DFT results

Within r2SCAN+rVV10, the (100) surface of barium oxide BaO$_4$ (#15) (slab thickness = 4.9 Å) is found to have a CBM depth below vacuum of 4.41 eV. The (110) surface of MgZrPd2 (Fm-3m) (6.9 Å film) was studied in HSE06 hybrid DFT (remark: doubtful: it includes the strain energy of another functional's geometry), where its surface energy equals 1.37 J/m². A thin (11-20)-oriented layer of francium lutetium selenide FrLuSe$_2$ (~8 Å thick, indexed on the ordered crystal's axes) was studied in HSEsol, where its CBM depth below vacuum equals 1.97 eV. The (110) surface of Mg-La-Y compound MgLa$_2$Y (#99) (slab thickness = 7.8 Å) was studied in HSE06 hybrid DFT, where its density of electronic states g(E) within roughly 0.2 eV on either side of the Fermi level equals 1.105 states/eV per atom. When GeSb4Te7 (amorphous) is measured, the optical gap is 0.5 eV (film, optical transmission). Within PBE0, trigonal GST147 is found to have a calculated maximum gap around the Fermi energy of 0.928 eV and a calculated energy gap between occupied and unoccupied states of 0.928 eV. The (11-20) surface of Fe-Co-Ni compound Fe$_3$Co$_2$Ni$_2$ (#160) (slab thickness = 4.9 Å) was studied in DFT (PBEsol), where its surface energy equals 2.69 J/m². Within r2SCAN+SOC, the Ca-Ir-Sn compound CaIr$_2$Sn$_2$ (#67) is found to have a density of electronic states g(E) within roughly 0.4 eV on either side of the Fermi level of 0.451 states/eV per atom. Mn5Si3-type Y$_5$Si$_3$ was studied in HSE06 hybrid DFT, where its density of electronic states g(E) within roughly 0.4 eV on either side of the Fermi level equals 0.436 states/eV per atom.